First-principles data

Crystal, Space group, Theory, Result
monoclinic Fe2RuCl6, C2/m, r²SCAN+rVV10, energy cost of exfoliation per unit area (ΔE_exf) 14.7 meV/Å²
LuMnNi4, F-43m, r²SCAN, magnetic moment 0.91 Bohr magnetons per atom
triclinic ordered SO3I2Cl2, P-1, HSE, theoretical bandgap 2.84 eV
hexagonal Hf2TaB6, P6_3/mmc, r²SCAN, magnetic moment 0.00 Bohr magnetons per atom
trigonal BaEuSi4, P-3m1, r²SCAN, incompressibility 59 GPa
tetragonal Fe3NiN, P4/mmm, GGA-PBE, enthalpy of formation -0.04 eV atom⁻¹
orthorhombic Si2H6Te, Pmn2_1, r²SCAN+D4, mass density 2.09 g/cm^3
triclinic Mo3O8Cl2, P1, r²SCAN+rVV10, shear modulus μ 27 GPa; tensile modulus 63 GPa